Simulation summary

LAK on r²SCAN geometries gives an O atom (bonded to 2 In and 1 Ga; to 3 In and 1 Ga without the defect; 2.60 Å from the defect) at an O vacancy (charge +2; the missing O was bonded to 1 In, 1 Ga and 1 Zn; nearest metals Ga at 2.1 Å, In at 2.5 Å, Zn at 2.5 Å, In at 3.3 Å and Ga at 3.4 Å) in amorphous InGaZnO4 of low density (4.75 g/cm³) (remark: such values missed their lab check; a learned potential made the glass) an oxygen-17 quadrupolar coupling C_Q of 5.25 MHz.
vdW-DF2 predicts that MeOH adsorbed on bare CoSi2(111), ending in a Si-Co-Si trilayer (coverage 0.91 × 10¹⁴ cm⁻², molecular state) (remark: not checked against measurements) has an E_slab+ads − E_slab − E_ads,free of -0.28 eV.
PBE0-D3(BJ)//ωB97X-D3(BJ) gives the dissociation of an isolated BH(NH2) molecule into B(NH2) and H⁻ upon capture of a free electron (remark: not checked against measurements) a thermodynamic energy threshold E_thr at 0 K of 2.56 eV.
r²SCAN+rVV10 predicts that a freestanding (111)-oriented monoclinic Hf0.5Zr0.5O2 (P21/c) thin film with a thickness of 5 cation layers (1 HF adsorbed on each side of the slab per 49 Å² cell, alternating Hf and Zr cation planes) (remark: not checked against measurements) has a ⟨M–O⟩ bond length of 4-coordinated surface O atoms of 2.20 Å, an average Bader charge on surface O atoms bonded to 4 cations of -1.34 e, a mean bond distance from surface OH to its 2 neighbouring cations of 2.14 Å and an average net charge from Bader analysis of surface OH attached to 2 metal centers of -0.66 e.
r²SCAN+rVV10 predicts that Pt adatom on freestanding monolayer 1T-HfS2 (remark: not checked against measurements) has a binding energy of the free neutral atom to the sheet (positive if bound) of 4.63 eV.
transition-state theory on rev-vdW-DF2//r²SCAN+rVV10 gives the reaction GeH4(g) + H* → GeH3* + H2(g) (exchange with a surface group; the molecule's Ge atom gives one of its own H atoms to the leaving group, and takes the surface's) at a surface Si atom on H/Si(001)-(2×1) with one subsurface Ge atom under the active site (2.36 nm² slab cell) (remark: not checked against measurements; a lower path may exist) a log10 of the rate in s⁻¹ per unoccupied site for gas-phase reactant at 1 Torr crossing the barrier at 400 °C of -8.3, a log10 of the rate in s⁻¹ per unoccupied site for gas-phase reactant at 1 Torr crossing the barrier at 600 °C of -5.2, a log10 of the rate in s⁻¹ per unoccupied site for gas-phase reactant at 1 Torr crossing the barrier at 800 °C of -3.2 and a log10 of the rate in s⁻¹ per unoccupied site for gas-phase reactant at 1 Torr crossing the barrier at 1000 °C of -1.8.
rev-vdW-DF2 predicts that the formation of MoO* and N(CH3)2* from MoO(N(CH3)2)* on the (321)-oriented Mo surface has a breaking Mo-N bond distance at the TS of 2.75 Å, an absolute value of the transition-state imaginary frequency, frozen slab of 216 cm⁻¹, a Bader charge on the adsorbate in the transition state (net) of -1.24 e and a zero-point energy contribution to the forward activation barrier of -0.04 eV.
r²SCAN on r²SCAN+rVV10 geometries gives a surface Ru atom (bonded to 2 H, 6 Al and 4 Ru; 0.1 Å above the adsorbate-free surface's top heavy atom; one of 3 alike) beside reacted trisilylamine (split into H4NSi3 (on Al and Ru) and 5 × H (on Ru)) on RuAl(110) (clean surface) (coverage 1.00 × 10¹⁴ cm⁻²) (remark: other products may be lower) a Ru Bader charge (ground state) of -1.43 e and a Bader charge on core-ionised Ru, counting the hole's positive charge of -1.34 e.
r²SCAN ΔSCF predicts that an In atom (with a share of the trapped electrons; neighbours O at 2.10, 2.13 and 2.27 Å; nearest metal In at 2.98 Å; 2.0 Å from the defect) at an O vacancy holding one H (charge -1; as H on metal; the missing O was bonded to 4 In; nearest metals In at 1.9 Å, In at 2.0 Å, In at 2.3 Å, In at 2.3 Å and Ga at 3.5 Å) in amorphous In-Ga-Zn oxide (In:Ga:Zn = 3:1:2) (remark: not checked against measurements; a learned potential made the glass; metals trap two of the electrons, and in HSE06 such forms are almost never as stable as charge +1; without the cell's charged background, about 0.2 eV higher per unit of positive charge) has an In 3d core-level binding energy shift relative to the In average in the defect-free film of -0.20 eV.
LAK on r²SCAN geometries predicts that an H atom (of a hydroxyl; nearest O at 0.976 and 1.84 Å; its O has Ga at 1.98 Å (which has 5 O), In at 2.29 Å (5 O), In at 2.57 Å (4 O)) at interstitial H (charge -1; as a hydroxyl; nearest metals Ga at 2.6 Å, Ga at 2.6 Å, In at 2.8 Å, Ga at 3.1 Å and Ga at 3.1 Å) in amorphous In-Ga oxide (In:Ga = 1:5) (remark: such values missed their lab check, which had only other elements; a learned potential made the glass; metals trap two of the electrons, and in HSE06 such forms are almost never as stable as charge +1) has a ²H C_Q of 0.257 MHz and an EFG asymmetry parameter η of 0.04.
HSE06 + one-dimensional multiphonon theory gives interstitial F next to interstitial H in monoclinic HfO2 (space group P21/c) (net spin 1 μB at charge +1 and 0 μB at charge 0) (remark: the host also self-traps holes; from an extrapolated curve; near or past the s-wave limit, so it only shows fast capture; such values missed their lab check badly, and real capture can be far faster) a direct NMP hole capture cross section, 300 K, charge state 0 of 5e-15 cm², a direct NMP hole capture cross section, 150 K, charge state 0 of 5.3e-15 cm², a direct NMP hole capture cross section, 450 K, charge state 0 of 4.7e-15 cm², a hole capture coefficient C_p at 300 K by direct multiphonon capture, initial charge state 0 of 3.3e-08 cm³/s and an E_a(σ_p) near 300 K, q = 0 before capture of 0.00 eV.
B2GP-PLYP-D3(BJ)//ωB97X-D3(BJ) predicts that gaseous InH2(OH2) (name: aquadihydridoindium) (remark: not checked against measurements) has a vertical IP of 6.95 eV, an AIE of 5.72 eV, an EA_vert of 0.44 eV, an EA_ad (anion is a loosely bound fragment complex) of 1.50 eV and an anion VDE (anion is a weakly bound complex of fragments) of 2.22 eV.
r²SCAN+rVV10//rev-vdW-DF2 predicts that the reaction CHCHCHC* → CHCHC* + CH* on Si-terminated ZrSi2(021) (axes c < a < b) (remark: the same calculation in rev-vdW-DF2 missed its lab check) has a forward barrier E_a,fwd, referenced to the adsorbed reactant of 1.30 eV.
RPBE//r²SCAN+rVV10 gives the etch step (*Si)(*SiH)2SiF + HF(g) → (*SiH)2SiF2 + *SiH (HF breaking the Si-Si back bond) on Si(110), with one H on each top Si atom (1.25 nm² cell) (remark: r2SCAN+rVV10 missed its lab check on barriers) a reaction barrier measured from the adsorbed initial state of 1.87 eV, a relative TS energy (separated reactants = 0) of 1.79 eV and a reverse activation barrier of 2.45 eV.
r²SCAN+rVV10 predicts that an SnS-type monolayer of SnS (at -4% biaxial strain, uniform polarization reversal at fixed lattice, at the transition state) (remark: not checked against measurements) has a d_min(Sn–S) for Sn with CN = 5 of 2.56 Å and a max. Sn-S distance (Sn CN = 5) of 3.03 Å.
rev-vdW-DF2 gives CH3C(CH)N on Ni(111) a minimum bond length from adsorbed-species carbon to surface nickel of 1.90 Å, a minimum bond length from adsorbed-species nitrogen to surface nickel of 1.83 Å, a d_max(C-H) within the adsorbate of 1.11 Å, a max. C-C bond length (adsorbate) of 1.50 Å and a carbon–nitrogen bond length in the adsorbate of 1.37 Å.